Zr-Al compound Zr8Al [I4/mmm, no. 139] by r2SCAN → avg. Bader charge (Zr) 0.16 e, avg. Bader charge (Al) -1.27 e
thallium yttrium neptunium selenide Tl4Y3NpSe8 [R-3m, no. 166] by r²SCAN+rVV10 → avg. Bader charge (Tl) 0.57 e, avg. Bader charge (Y) 1.95 e, avg. Bader charge (Np) 1.78 e, avg. Bader charge (Se) -1.24 e
copper indium sulfide Cu2InS3 [Cc, no. 9] by r2SCAN → avg. Bader charge (Cu) 0.60 e, avg. Bader charge (In) 1.31 e, avg. Bader charge (S) -0.84 e
KMgInAs2 [C2/m] by r²SCAN+rVV10 → avg. Bader charge (K) 0.81 e, avg. Bader charge (Mg) 1.60 e, avg. Bader charge (In) 0.68 e, avg. Bader charge (As) -1.54 e
lanthanum phosphate (LaPO4) [I4_1/a, no. 88] by r2SCAN → avg. Bader charge (La) 2.32 e, avg. Bader charge (P) 3.88 e, avg. Bader charge (O) -1.55 e
copper tetraborate (CuB4O7) [Cmcm, no. 63] by r2SCAN → avg. Bader charge (Cu) 1.29 e, avg. Bader charge (B) 2.44 e, avg. Bader charge (O) -1.58 e
TaTlSi3O9 [P-6c2, no. 188] by r2SCAN → avg. Bader charge (Tl) 0.87 e, avg. Bader charge (Ta) 3.15 e, avg. Bader charge (Si) 3.34 e, avg. Bader charge (O) -1.56 e
Cd2PuLaSb2O2 [P4mm, no. 99] by r2SCAN → avg. Bader charge (La) 1.99 e, avg. Bader charge (Pu) 1.96 e, avg. Bader charge (Cd) 0.30 e, avg. Bader charge (Sb) -0.91 e, avg. Bader charge (O) -1.36 e